DFT results

Task: estimate the r²SCAN result for Sr3As2S6 (C2/c).
Answer: conduction-band density of states effective mass 0.83 m_0, hole DOS mass 0.88 m_0, minimum CB to CB+1 separation ΔE_min around the CBM 0.12 eV, electron effective mass in the lightest direction 0.49 m_0, maximum directional electron effective mass 1.34 m_0 and abs(E_c↑ − E_c↓) 0.00 eV

Q: What does r²SCAN give for Ba3Th20P24 (P-3m1)?
A: The total magnetic moment per atom is 0.00 μB/atom.

Q: What does r²SCAN+rVV10 give for Na3La4AgTe8 (R3m)?
A: The formation energy from the elements is -1.51 eV per atom.

Q: What does r²SCAN+U give for La3Fe2CrO9 (I2_12_12_1)?
A: The formation energy from the elements is -2.96 eV per atom.

Task: estimate the r²SCAN result for Cu16Ta9Nb6WO48 (C2) (remark: the magnetic order is undecided).
Answer: largest atomic magnetic moment 0.30 Bohr magnetons, magnetization 0.01 T and energetic preference for ferromagnetism over the lowest-lying alternative ordering 0.0 meV per magnetic atom

Q: What does r²SCAN give for Ag2B4O7 (P31m) (no spin)?
A: The volume is 11.2 Å³ per atom.

Q: What does RPBE give for a (010) slab of vanadium monoarsenide (VAs) (P6_3/mmc)?
A: The N adsorption energy (RPBE) is -0.10 eV.

Task: estimate the HSE result for Ca2AuSb (Fm-3m).
Answer: computed smallest valence-to-conduction band separation at the same k-point 0.35 eV and computed fundamental gap including spin–orbit effects 0.10 eV

Task: estimate the HSEsol result for RbCd18Zn17Se35Cl (Pm).
Answer: total magnetic moment per atom 0.00 μB/atom

Task: estimate the r²SCAN+U result for lutetium cobalt oxide (LuCoO3) (P6_3cm).
Answer: computed electronic band gap 0.00 eV

Q: What does r²SCAN give for the (112) surface of CoNiB (P4/mbm)?
A: The electron work function is 4.64 eV.

Task: estimate the r²SCAN result for Ti3C (Immm).
Answer: E_ads(F) from r2SCAN -3.00 eV